First-principles data

r²SCAN+rVV10 run on GdAt2Br [C2/m] finished: electron affinity (EA) of a single layer = 4.02 eV, monolayer thickness t (top to bottom atomic plane) = 3.74 Å, bulk interlayer spacing = 7.09 Å, closest atomic contact between neighboring layers = 4.21 Å
r²SCAN+rVV10 run on Bi2 Se3 [R-3m] finished: electron affinity (EA) of a single layer = 4.99 eV, monolayer thickness t (top to bottom atomic plane) = 7.00 Å, monolayer strain on release from the crystal = -0.4 %, bulk interlayer spacing = 9.78 Å, closest atomic contact between neighboring layers = 3.69 Å
r²SCAN+U+rVV10 run on Fe₂(C₂O₄)(HPO₄)₂·2H₂O [P-1] finished: electron affinity (EA) of a single layer = 4.33 eV, monolayer thickness t (top to bottom atomic plane) = 5.26 Å, bulk interlayer spacing = 5.61 Å, closest atomic contact between neighboring layers = 1.67 Å
r²SCAN+rVV10 run on AcH2Br [P-3m1] finished: electron affinity (EA) of a single layer = 3.45 eV, monolayer thickness t (top to bottom atomic plane) = 7.67 Å, monolayer strain on release from the crystal = 0.0 %, bulk interlayer spacing = 10.74 Å, closest atomic contact between neighboring layers = 3.92 Å
r²SCAN+rVV10 run on CH5ClNO3PZn [P21/c] finished: electron affinity (EA) of a single layer = 1.58 eV, monolayer thickness t (top to bottom atomic plane) = 6.64 Å, bulk interlayer spacing = 7.77 Å, closest atomic contact between neighboring layers = 2.28 Å
r²SCAN+rVV10 run on O1 Tl2 [R-3m] finished: electron affinity (EA) of a single layer = 3.90 eV, monolayer thickness t (top to bottom atomic plane) = 3.05 Å, monolayer strain on release from the crystal = -0.6 %, bulk interlayer spacing = 6.38 Å, closest atomic contact between neighboring layers = 3.90 Å
r²SCAN+rVV10 run on Ba1 F12 Sb2 [P-1] finished: electron affinity (EA) of a single layer = 5.08 eV, monolayer thickness t (top to bottom atomic plane) = 7.85 Å, bulk interlayer spacing = 8.65 Å, closest atomic contact between neighboring layers = 2.79 Å
r²SCAN+rVV10 run on Mo1 Te3 [P2₁/c] finished: electron affinity (EA) of a single layer = 4.68 eV, monolayer thickness t (top to bottom atomic plane) = 4.14 Å, bulk interlayer spacing = 7.22 Å, closest atomic contact between neighboring layers = 3.85 Å
r²SCAN+rVV10 run on F4 Sn1 [I4/mmm] finished: electron affinity (EA) of a single layer = 6.08 eV, monolayer thickness t (top to bottom atomic plane) = 3.74 Å, monolayer strain on release from the crystal = 0.7 %, bulk interlayer spacing = 3.84 Å, closest atomic contact between neighboring layers = 2.81 Å
r²SCAN+rVV10 run on Bi2 Ge1 Po4 [R-3m] finished: electron affinity (EA) of a single layer = 4.16 eV, monolayer thickness t (top to bottom atomic plane) = 11.34 Å, monolayer strain on release from the crystal = -0.8 %, bulk interlayer spacing = 14.00 Å, closest atomic contact between neighboring layers = 3.75 Å
r²SCAN+U+rVV10 run on Mn2ZrF8·6H2O [C2/c] finished: electron affinity (EA) of a single layer = 0.88 eV, monolayer thickness t (top to bottom atomic plane) = 6.45 Å, bulk interlayer spacing = 5.81 Å, closest atomic contact between neighboring layers = 1.64 Å
r²SCAN+rVV10 run on As1 In1 Te3 [P2₁/m] finished: electron affinity (EA) of a single layer = 5.16 eV, monolayer thickness t (top to bottom atomic plane) = 7.04 Å, bulk interlayer spacing = 10.24 Å, closest atomic contact between neighboring layers = 3.95 Å
r²SCAN+rVV10 run on TaMoS4 [Cm] finished: electron affinity (EA) of a single layer = 6.00 eV, monolayer thickness t (top to bottom atomic plane) = 3.12 Å, monolayer strain on release from the crystal = 0.0 %, bulk interlayer spacing = 6.09 Å, closest atomic contact between neighboring layers = 3.51 Å
r²SCAN+rVV10 run on Ge1 Te3 V1 [R-3] finished: electron affinity (EA) of a single layer = 4.98 eV, monolayer thickness t (top to bottom atomic plane) = 3.54 Å, bulk interlayer spacing = 6.81 Å, closest atomic contact between neighboring layers = 3.97 Å
r²SCAN+rVV10 run on Na2BiCl6 [C2/m] finished: electron affinity (EA) of a single layer = 7.31 eV, net magnetic moment of the monolayer = 1 μB per formula unit, monolayer thickness t (top to bottom atomic plane) = 2.94 Å, bulk interlayer spacing = 5.80 Å, closest atomic contact between neighboring layers = 3.61 Å
r²SCAN+rVV10 run on PbI2 [R-3m] finished: electron affinity (EA) of a single layer = 3.67 eV, monolayer thickness t (top to bottom atomic plane) = 3.77 Å, monolayer strain on release from the crystal = 0.0 %, bulk interlayer spacing = 7.07 Å, closest atomic contact between neighboring layers = 4.23 Å
r²SCAN+rVV10 run on CaMgSbI [R-3m] finished: electron affinity (EA) of a single layer = 3.57 eV, monolayer thickness t (top to bottom atomic plane) = 11.01 Å, monolayer strain on release from the crystal = 0.0 %, bulk interlayer spacing = 14.40 Å, closest atomic contact between neighboring layers = 4.32 Å
r²SCAN+U+rVV10 run on Cd2 I6 Mn1 [P-31m] finished: electron affinity (EA) of a single layer = 3.74 eV, monolayer thickness t (top to bottom atomic plane) = 3.40 Å, monolayer strain on release from the crystal = 0.0 %, bulk interlayer spacing = 6.88 Å, closest atomic contact between neighboring layers = 4.22 Å
r²SCAN+rVV10 run on Hf1 Mg1 Se3 [Cmc2₁] finished: electron affinity (EA) of a single layer = 4.90 eV, monolayer thickness t (top to bottom atomic plane) = 6.43 Å, bulk interlayer spacing = 9.55 Å, closest atomic contact between neighboring layers = 3.82 Å
r²SCAN+rVV10 run on C₂H₇GdO₈S [P-1] finished: electron affinity (EA) of a single layer = 2.22 eV, net magnetic moment of the monolayer = 7 μB per formula unit, monolayer thickness t (top to bottom atomic plane) = 7.39 Å, bulk interlayer spacing = 7.89 Å, closest atomic contact between neighboring layers = 1.72 Å
r²SCAN+rVV10 run on SbOF3 [P-1] finished: electron affinity (EA) of a single layer = 6.05 eV, monolayer thickness t (top to bottom atomic plane) = 4.37 Å, bulk interlayer spacing = 4.77 Å, closest atomic contact between neighboring layers = 2.67 Å
r²SCAN+rVV10 run on Cu3 I2 O6 Se2 [C2/m] finished: electron affinity (EA) of a single layer = 5.64 eV, monolayer thickness t (top to bottom atomic plane) = 6.37 Å, bulk interlayer spacing = 8.65 Å, closest atomic contact between neighboring layers = 3.99 Å
r²SCAN+rVV10 run on Al2 Mg2 S3 Te2 [P-3m1] finished: electron affinity (EA) of a single layer = 2.68 eV, monolayer thickness t (top to bottom atomic plane) = 12.43 Å, monolayer strain on release from the crystal = 0.0 %, bulk interlayer spacing = 16.07 Å, closest atomic contact between neighboring layers = 4.29 Å
r²SCAN+rVV10 run on Ge1 Ta2 Te4 [P2₁/c] finished: electron affinity (EA) of a single layer = 4.24 eV, monolayer thickness t (top to bottom atomic plane) = 3.79 Å, bulk interlayer spacing = 7.21 Å, closest atomic contact between neighboring layers = 3.89 Å